Simulation summary

CuAgBaSb2, (100)-oriented film, thickness ≈ 7 Å, indices referred to the ordered cell / HSE06 hybrid DFT / calculated bandgap: 0.00 eV
BiIrY (space group P-62m), (10-10)-oriented surface, 13.1 Å thick film / vdW-DF-cx / density of states N(E) averaged over approximately EF ± 0.2 eV: 0.565 states/eV per atom
ZnMg5O6 (space group R32), boron dopant on a zinc site, 1 in every 4 substituted / AM05 (remark: doubtful: it includes the strain energy of another functional's geometry) / substitution energy: 1.42 eV
Rh2Pd (space group P-3m1), (0001) surface, 13.2 Å film / r²SCAN+SOC / work function: 5.27 eV